Ge(100)-(2×1):H with one H bonded to each Ge of every dimer, band of the N-C stretch of CH2 bonded to C and N (mixed with the N-C stretch of CH3 bonded to N; the higher in wavenumber of 2 such; one mode per cell) at the reacting site after the step Ge-H* + Hf(NEtMe)4 → Ge-NEtMe* + HfH(NEtMe)3, 1.3 nm² cell by rev-vdW-DF2 (remark: not checked against measurements; the product may have lower forms) -> infrared intensity (per cell, field normal to the surface) 0.9 km/mol
hydroxylated (101) face of α-cristobalite SiO2 with 4.9 OH nm⁻² present as single silanols, band of the antisymmetric C-H stretch of CH3 bonded to Si (6 modes per cell) at the reacting site before the step O-SiMe3* + SiH(NMe2)3 → O-SiH(NMe2)2* + SiMe3(NMe2) (earlier: SiMe3(NMe2) binds at O-H and loses NMe2 as HNMe2), 1.6 nm² cell by PBEsol (remark: not checked against measurements; rough, from few k-points) -> infrared intensity (per cell, summed over both in-plane directions) 15 km/mol
(0001) surface of β-Si3N4 bearing 6.0 NH2 and 6.0 NH per square nanometer, band of the wag of NH2 bonded to Hf and Si (the 3rd highest in wavenumber of 4 such; one mode per cell) at the reacting site after the step N-H* + HfI4 → N-HfI3* + HI, 1.5 nm² cell by r²SCAN+rVV10 (remark: not checked against measurements; the product may have lower forms) -> infrared intensity (per cell, field normal to the surface) 52 km/mol
a-InGaZnO4 surface at a coverage of 6.9 OH/nm², band of the bend of OH bonded to Al (one mode per cell) at the reacting site after the step O-AlMe(OiPr)* + H2O → O-Al(OH)(OiPr)* + CH4 (earlier: AlMe2(OiPr) monomer binds at O-H and loses Me as CH4), 1.2 nm² cell by PBEsol (remark: not checked against measurements; one small patch, and a learned potential made the glass; the product may have lower forms; rough, from few k-points) -> infrared intensity (per cell, summed over both in-plane directions) 5.1 km/mol
Si(001)-(2×1) surface covered with adsorbed chlorine, band of the symmetric Si-Cl stretch of Cl bonded to Si (mixed with the Si-Si stretch of Si bonded to three Cl and Si; motion of the slab's own bonds; one mode per cell) at the reacting site after the step SiCl2(g) + Cl* → SiCl3* (at a surface Si atom), 2.4 nm² cell by PBEsol (remark: not checked against measurements; the product may have lower forms; less sure, as it couples to atoms that were held; rough, from few k-points) -> infrared intensity (per cell, summed over both in-plane directions) 3.3 km/mol
hydroxylated α-Al2O3(0001), with 15.3 bridging OH per nm², band of the Hf-O stretch of OH bonded to Hf (one mode per cell) at the reacting site after the step O-H* + O-Hf(OH)3* → (O)2Hf(OH)2* + H2O (earlier: HfCl4 binds at O-H and loses Cl as HCl, then H2O replaces the grafted group's Cl with OH, releasing HCl (three times)), 1.4 nm² cell by PBEsol (remark: not checked against measurements; the product may have lower forms) -> infrared intensity (per cell, field normal to the surface) 110 km/mol
bare Ir(111), band of the C-H stretch of CH bonded to two C, Ir and Ru (one mode per cell) at the reacting site after the step Ru(EtCp)2 → C14H17Ru* + H* (Ru(EtCp)2 dissociates at a C-H bond of an ethyl's CH3), 1.0 nm² cell by r²SCAN+rVV10 (remark: not checked against measurements; the product may have lower forms) -> infrared intensity (per cell, field normal to the surface) 4.2 km/mol
Ru(0001) surface with a (2×2) overlayer of O in hcp hollows at 0.25 ML coverage, band of the rock of CH3 bonded to N (mixed with the antisymmetric deformation of CH3 bonded to N; the highest in wavenumber of 3 such; 4 modes per cell) at the reacting site after the step Hf(NMe2)4 → Hf(NMe2)3* + NMe2*, 1.0 nm² cell by r²SCAN+rVV10 (remark: not checked against measurements; the product may have lower forms) -> infrared intensity (per cell, field normal to the surface) 5.6 km/mol
aminated monoclinic HfO2(001), with 3.8 bridging NH2 and 3.8 bridging OH per nm², band of the Hf-Cl stretch of Cl bonded to Hf (the lower in wavenumber of 2 such; one mode per cell) at the reacting site after the step N-H* + HfCl4 → N-HfCl3* + HCl, 1.1 nm² cell by PBEsol (remark: not checked against measurements; the product may have lower forms; less sure, as it couples to atoms that were held) -> infrared intensity (per cell, field normal to the surface) 11 km/mol
hexagonal La2O3(0001) hydroxylated to 10.0 OH groups per nm², band of the O-H stretch of hydrogen-bonded OH bonded to two La (one mode per cell) at the reacting site before the step O-H* + MoO2Cl2 → O-MoO2Cl* + HCl, 1.2 nm² cell by PBEsol (remark: not checked against measurements; one of several forms of this termination) -> infrared intensity (per cell, field normal to the surface) 8.4 km/mol
clean Rh(111), band of the bend of SiH bonded to Cl and two Rh (the lower in wavenumber of 2 such; one mode per cell) at the reacting site before the step SiH2Cl* → SiH2* + Cl* (earlier: SiH2Cl2 dissociates at its bond to Cl), 1.0 nm² cell by r²SCAN+rVV10 (remark: not checked against measurements) -> infrared intensity (per cell, field normal to the surface) 3.1 km/mol
Si0.5Ge0.5(100) with each dimer bearing OH at its Si end and H at its Ge end, on alternating sides from dimer to dimer along the row, band of the skeletal bend at Hf bonded to three N and O (mixed with the torsion of CH3 bonded to N; skeletal bend at N bonded to two C and Hf; one mode per cell) at the reacting site after the step O-H* + Hf(NMe2)4 → O-Hf(NMe2)3* + HNMe2, 1.2 nm² cell by rev-vdW-DF2 (remark: not checked against measurements; one random arrangement of the alloy; the product may have lower forms) -> infrared intensity (per cell, field normal to the surface) 11 km/mol
clean W(110), band of the rock of CH2 bonded to C and Ru (mixed with the rock of CH3 bonded to C; C-C stretch of CH3 bonded to C; the higher in wavenumber of 2 such; one mode per cell) at the reacting site after the step Ru(dmbd)(CO)3 → Ru(dmbd)(CO)2* + CO* (dmbd = 2,3-dimethylbutadiene), 1.1 nm² cell by rev-vdW-DF2 (remark: not checked against measurements; the product may have lower forms) -> infrared intensity (per cell, field normal to the surface) 0.2 km/mol
TiN(111) with a full layer of O on the sites of the next N layer and H on one O in three, band of the antisymmetric Ti-O stretch of OH bonded to three Ti (mixed with the antisymmetric Ti-O stretch of O bonded to Mo and three Ti; 5 modes per cell) at the reacting site after the step O-H* + MoO2Cl2 → O-MoO2Cl* + HCl, 0.9 nm² cell by PBEsol (remark: not checked against measurements; an idealized termination; the product may have lower forms; less sure, as it couples to atoms that were held) -> infrared intensity (per cell, field normal to the surface) 0.1 km/mol
clean Cu(100), band of the rock of CH3 bonded to N (mixed with the antisymmetric N-C stretch of CH3 bonded to N; the 4th highest in wavenumber of 4 such; one mode per cell) at the reacting site after the step SiMe3(NMe2) → SiMe3* + NMe2*, 1.0 nm² cell by PBEsol (remark: not checked against measurements; the product may have lower forms) -> infrared intensity (per cell, field normal to the surface) 0.0 km/mol
bare Si0.25Ge0.75(001)-2×1, band of the Si-C stretch of CH3 bonded to Si (mixed with the wag of SiH2 bonded to C and Si; one mode per cell) at the reacting site after the step SiH3CH3(g) → SiH2CH3* + H* (at the two atoms of one dimer (bare Si and bare Si)), 2.5 nm² cell by r²SCAN+rVV10 (remark: not checked against measurements; the product may have lower forms) -> infrared intensity (per cell, field normal to the surface) 14 km/mol
otherwise clean Si0.75Ge0.25(001)-2×1, band of the Si-H stretch of SiH bonded to Ge and two Si (one mode per cell) at the reacting site before the step H* + H* → H2(g) (at the two atoms of one dimer (Si-H and Si-H)), 2.4 nm² cell by PBEsol (remark: not checked against measurements) -> infrared intensity (per cell, field normal to the surface) 6.6 km/mol